| Formula | Symmetry | Theory | Shear modulus [GPa] | Young's modulus [GPa] |
|---|---|---|---|---|
| CaGe | Cmcm, #63 | r2SCAN | 38 | 91 |